DFT results

| Crystal | Symmetry | Functional | Shear modulus [GPa] | Young's modulus [GPa] |
|---|---|---|---|---|
| Tc3SmB2 | No. 191 | r2SCAN | 70 | 187 |
| VNi2O4 | No. 141 | r²SCAN+U | 65 | 175 |
| Al3Pd2La | No. 191 | r2SCAN | 57 | 146 |
| Ru6BaO12 | No. 87 | r2SCAN | 52 | 140 |
| Cd8Te7Se | No. 216 | r²SCAN+rVV10 | 14 | 37 |
| Sc2Mn2Zn6Cd4LuTl3S18 | No. 164 | r2SCAN | 26 | 67 |
| Ru2FeTi | No. 225 | r2SCAN | 101 | 265 |
| Fe6Mn2Ta | No. 36 | r2SCAN | 87 | 218 |
| KSrAs | P4/nmm | r2SCAN | 6 | 15 |
| FeIr8 | I4/mmm | r2SCAN | 205 | 512 |
| CuNi2Fe3Si12 | No. 123 | r2SCAN | 71.2 | 188 |
| Fe5CuO8 | No. 216 | r²SCAN+U+rVV10 | 66.6 | 178 |
| MnCr2Ti3Ge3 | No. 38 | r2SCAN | 79 | 195 |
| Al3Fe3Mn2 | No. 71 | r2SCAN | 45 | 119 |
| Rh7IrAl8 | R3m | r2SCAN | 70 | 187 |
| PaMo3O10 | P6mm | r²SCAN+U | 65 | 171 |